Calculated properties

formula & case & method & remark & result \\
\hline
MoCl5 adsorbed on Mo(321) precovered with 7.2 Cl per nm² & 1.11 nm² cell & RPBE//rev-vdW-DF2 & the same calculation in rev-vdW-DF2 missed its lab check on clean surfaces; the layer rearranges into a higher form than its reference, and a lower one may exist & E_ads (negative if bound) 0.54 eV \\
RhF6 on NH/Rh(111) at a precoverage of 6.0 NH/nm² & 1.01 nm² surface supercell & RPBE//rev-vdW-DF2 & the same calculation in rev-vdW-DF2 missed its lab check on clean surfaces; the layer rearranges into a higher form than its reference, and a lower one may exist & E_ads (negative if bound) -3.51 eV; adsorption energy relative to that on the clean surface (positive = destabilized) -0.45 eV \\
N2H4 on CH3/Ru(0001) at a precoverage of 5.9 CH3/nm² & 1.02 nm² surface supercell & RPBE//rev-vdW-DF2 & the same calculation in rev-vdW-DF2 missed its lab check on clean surfaces & E_ads (negative if bound) -0.28 eV; adsorption energy relative to that on the clean surface (positive = destabilized) 0.50 eV \\
SiH3CH3_ad on the mixed Ni–Si termination of NiSi(111) already covered by Si adatoms at an areal density of 2.6 nm⁻² & 1.16 nm² surface supercell & optB88-vdW//rev-vdW-DF2 & the same calculation in rev-vdW-DF2 missed its lab check on clean surfaces & E_ads (negative if bound) -0.39 eV; adsorption energy relative to that on the clean surface (positive = destabilized) 0.03 eV \\